1. (010) double perovskite Ca2MgO6W surface, d_slab = 11.1 Å: AM05 (remark: doubtful: it includes the strain energy of another functional's geometry) surface formation energy 1.44 J m-2
2. (100) InPd3Sn2 surface (space group No. 63), d_slab = 12.2 Å: SOGGA (remark: doubtful: it includes the strain energy of another functional's geometry) surface formation energy 1.26 J m-2
3. (10-10) CaGeZn surface (space group No. 189), d_slab = 11.9 Å: DFT-LDA (remark: doubtful: it includes the strain energy of another functional's geometry) surface formation energy 1.18 J m-2
4. CaYSeS (space group R3m), (11-20) surface, 7.9 Å film: r2SCAN+rVV10 surface formation energy 1.21 J m-2
5. (0001) As2HgK2Na2 surface (space group No. 166), d_slab = 9.4 Å: r2SCAN meta-GGA surface formation energy 0.14 J m-2
6. (100) Si4TiZr surface (space group No. 51), d_slab = 10.8 Å: HSE06 hybrid DFT (remark: doubtful: it includes the strain energy of another functional's geometry) surface formation energy 1.63 J m-2
7. (100) BaMgO2 surface (space group No. 129), d_slab = 7.8 Å: rigid-ion Morse (force field) surface formation energy 1.06 J m-2
8. (001) GeNiRuSi surface (space group No. 4), d_slab = 9.3 Å: r2SCAN meta-GGA surface formation energy 1.85 J m-2
9. (10-11) Fe3Ge2 surface (space group No. 166), d_slab = 8.3 Å: r2SCAN meta-GGA (remark: doubtful) surface formation energy 1.42 J m-2
10. (111) In2NSc6 surface (space group No. 225), d_slab = 15.4 Å: r2SCAN meta-GGA surface formation energy 1.28 J m-2
11. (11-20) C3Hf4 surface (space group No. 166), d_slab = 8.2 Å: GGA-PBEsol surface formation energy 3.22 J m-2
12. (001) Ga3Mg2Pd2 surface (space group No. 12), d_slab = 6.2 Å: r2SCAN+SOC surface formation energy 1.40 J m-2
13. (101) As2SbSn4 surface (space group No. 121), d_slab = 10.5 Å: PET-OMat-S (machine-learned potential) surface formation energy 0.36 J m-2
14. (010) AgInTe2 surface (space group No. 33), d_slab = 9.1 Å: r2SCAN+D3(BJ)-ATM surface formation energy 0.34 J m-2
15. (100) Co2N surface (space group No. 58), d_slab = 8.4 Å: MACE-MPA-0 (machine-learned potential) surface formation energy 1.52 J m-2
16. CsVMo2O8 (space group P-3m1), (10-10) surface, 14.7 Å film: SevenNet-l3i5 (machine-learned potential) surface formation energy 0.82 J m-2
17. (110) CMoTi surface (space group No. 109), d_slab = 6.0 Å: PET-OMat-S (machine-learned potential) surface formation energy 2.67 J m-2
18. (0001) BPd6Y2 surface (space group No. 166), d_slab = 4.6 Å: PET-MAD-S 1.6 (machine-learned potential) (remark: doubtful) surface formation energy 1.32 J m-2
19. (010) GeRhZr surface (space group No. 62), d_slab = 4.0 Å: vdW-DF2 (remark: doubtful: it includes the strain energy of another functional's geometry) surface formation energy 1.34 J m-2
20. (110) PdSc2Zr surface (space group No. 123), d_slab = 9.3 Å: GGA-PBEsol surface formation energy 1.36 J m-2
21. (110) RhRuZr4 surface (space group No. 123), d_slab = 4.6 Å: GGA-PBEsol surface formation energy 1.86 J m-2
22. Ta5WMo6 (space group Immm), (001) surface, 13.5 Å film: EAM (force field) surface formation energy 2.17 J m-2
23. (11-20) Hf2N4NbZr surface (space group No. 187), d_slab = 4.6 Å: r2SCAN meta-GGA surface formation energy 2.52 J m-2
24. (100) BaGa2Pd5 surface (space group No. 71), d_slab = 9.9 Å: r2SCAN meta-GGA surface formation energy 1.05 J m-2
25. MgHf5Ir6 (space group Immm), (001) surface, 13.0 Å film: PET-OMat-S (machine-learned potential) surface formation energy 1.79 J m-2
26. (110) AgGaLaSc surface (space group No. 216), d_slab = 10.1 Å: r2SCAN+SOC surface formation energy 0.97 J m-2
27. IrCo4Ni2 (space group R3m), (11-20) surface, 3.8 Å film: r2SCAN meta-GGA surface formation energy 2.49 J m-2
28. (100) CrRu3 surface (space group No. 44), d_slab = 4.0 Å: HSE06 hybrid DFT (remark: doubtful: it includes the strain energy of another functional's geometry) surface formation energy 3.17 J m-2
29. LaPdSi (space group I41md), (100) surface, 8.5 Å film: r2SCAN meta-GGA surface formation energy 1.32 J m-2
30. (110) IrO4Ti surface (space group No. 109), d_slab = 9.3 Å: r2SCAN meta-GGA surface formation energy 1.58 J m-2
31. (001) Ge6Nb2Ta surface (space group No. 21), d_slab = 13.5 Å: r2SCAN meta-GGA surface formation energy 1.83 J m-2
32. (0001) Bi2NTi6 surface (space group No. 164), d_slab = 9.6 Å: r2SCAN+rVV10+SOC surface formation energy 1.74 J m-2